Simulation summary

DFT (PBEsol) predicts that Ag5Ni3 (P2/m) has a lowest optical phonon at the zone centre (negative if imaginary) of 57.46 cm⁻¹.